First-principles data

According to CCSD(T)//ωB97X-D3(BJ), the breakup of a free V(OH) molecule into atomic vanadium and OH⁻ on electron capture (remark: not checked against measurements; a ground state's spin is unsure) has a thermochemical reaction threshold ΔE(0 K) of 2.58 eV.
According to B2GP-PLYP-D3(BJ)//ωB97X-D3(BJ), the dissociative attachment process e + AsOCl3 → Cl + AsOCl2⁻ in the gas phase (remark: not checked against measurements) has a thermochemical reaction threshold ΔE(0 K) of -1.43 eV.
According to ωB97M-V//ωB97X-D3(BJ), the gas-phase dissociative ionization e⁻ + Al(SH)3 → Al(SH)2⁺ + SH + 2 e⁻ (remark: not checked against measurements) has a thermochemical reaction threshold ΔE(0 K) of 11.06 eV.
At the ωB97M-V//ωB97X-D3(BJ) level, Ba–S bond cleavage on electron attachment to gas-phase BaS giving S⁻ and neutral Ba (remark: not checked against measurements) shows a thermochemical reaction threshold ΔE(0 K) of 2.17 eV.